DFT results

DFT (r2SCAN) gives CsNaSi2O5 (Pna21) a spontaneous polarisation of 0.0 μC/cm², an upper bound on the polarization switching barrier of 24.2 meV atom⁻¹, a polar well depth ΔE per atom (upper bound) of 0.4 meV atom⁻¹ and an energy difference ΔE (non-polar reference minus polar structure) of 0.4 meV atom⁻¹.

DFT (r2SCAN) gives Pb2TmSbO6 (R-3) a heat of formation of -2.1 eV atom⁻¹.